Calculated properties

Within MS-PBEl, C₃Si₅ [R3m, rhombohedral] is found to have a ΔEf of 0.07 eV atom⁻¹.